Compound & Space group & Case & Functional & Remark & Result \\
\hline
Fe$_2$AlGe & Fm$\bar{3}$m, no. 225 & $\mathrm{Sb_{Ge}}$ center, on 1 of 8 sublattice sites & DFT-PBEsol & doubtful & net magnetic moment of the simulation cell (spin only) 0.003 μ_B \\
Nb2WS4Se2 & - & Sb substituting for Se in a sheet, 1 in 8 & DFT (LDA) & - & DOS within ~0.4 eV of E$_F$ 0.527 states/eV per atom \\